According to r²SCAN+SOC, PdCs2At2Cl4 (I4/mmm, tetragonal) has a valence-band spin splitting of 0.00 meV, a valence-band linear Rashba/Dresselhaus spin-splitting coefficient of 0.00 eV Å, a conduction band spin-splitting energy of 0.00 meV and a conduction band spin splitting parameter αc of 0.00 eV Å.
At the r²SCAN+SOC level, K5H3F2 (C2/m, monoclinic) shows a valence-band spin splitting of 0.00 meV, a valence-band linear Rashba/Dresselhaus spin-splitting coefficient of 0.00 eV Å, a conduction band spin-splitting energy of 0.00 meV and a conduction band spin splitting parameter αc of 0.00 eV Å.
According to r²SCAN+SOC, Al2AgLiSe4 (I-4, tetragonal) has a valence-band spin splitting of 15 meV and a conduction band spin-splitting energy of 0.00 meV.
At the r²SCAN+SOC level, PbClF (Pnma) shows a valence-band spin splitting of 0.00 meV, a valence-band linear Rashba/Dresselhaus spin-splitting coefficient of 0.00 eV Å, a conduction band spin-splitting energy of 0.00 meV and a conduction band spin splitting parameter αc of 0.00 eV Å.
According to r²SCAN+SOC, Ag3Rb3P2 (R-3m, rhombohedral) has a valence-band spin splitting of 0.00 meV, a valence-band linear Rashba/Dresselhaus spin-splitting coefficient of 0.00 eV Å, a conduction band spin-splitting energy of 0.00 meV and a conduction band spin splitting parameter αc of 0.00 eV Å.
According to r²SCAN+SOC, Y2HgOsO8 (Cmmm) has a valence-band spin splitting of 0.00 meV, a valence-band linear Rashba/Dresselhaus spin-splitting coefficient of 0.00 eV Å, a conduction band spin-splitting energy of 0.00 meV and a conduction band spin splitting parameter αc of 0.00 eV Å.
According to r²SCAN+SOC, Li6KSbO6 (R-3m, rhombohedral) has a valence-band spin splitting of 0.00 meV, a valence-band linear Rashba/Dresselhaus spin-splitting coefficient of 0.00 eV Å, a conduction band spin-splitting energy of 0.00 meV and a conduction band spin splitting parameter αc of 0.00 eV Å.
At the r²SCAN+SOC level, Rb(NH3)2I (C2/c) shows a valence-band spin splitting of 0.00 meV, a valence-band linear Rashba/Dresselhaus spin-splitting coefficient of 0.00 eV Å, a conduction band spin-splitting energy of 0.00 meV and a conduction band spin splitting parameter αc of 0.00 eV Å.